[PBEsol] In2GaAlO6 in R3, neutral Al vacancy, 40-atom simulation cell: net spin moment of the cell = 3 μB, largest spin moment on one atom = 0.330 μB
[PBEsol] ordered In0.5Ga0.5S (100) surface in Pmn2_1, film thickness 7.6 Å: ionization energy = 5.79 eV
[PBEsol] lanthanum trihydride (110) surface in Fm-3m, film thickness 5.8 Å: electron affinity = 1.65 eV
[LDA] α-stannous oxide, two-dimensional (2D) nanosheet, 3-layer slab: ionization energy = 4.55 eV; vs measured: SnO (P4/nmm): ionisation energy 4.65 eV (film, p-type, measured in air, photoelectron spectroscopy in air)
[r²SCAN] Rb3TaO8 in I-42m, neutral Rb vacancy (12-fold site), 24-atom cell: mean outward shift of the defect site's first shell of neighbours = 0.053 Å, largest shift of a host atom = 0.116 Å
[PBEsol] Si3GeSn2 (010) surface in Cm, H-passivated thin film, t = 8.2 Å: ionization energy = 4.53 eV
[PBE+D3(BJ)] In2SeS in Cm, sheet, 2 layers: mean distance to the nearest neighbour = 2.578 Å, height between the outermost atoms = 13.69 Å, mean spacing of the layers = 8.218 Å
[PBEsol] hcp zinc, substitutional Cd, substituted fraction x = 1/36: density of states within about 0.4 eV of the Fermi level = 0.213 states/eV per atom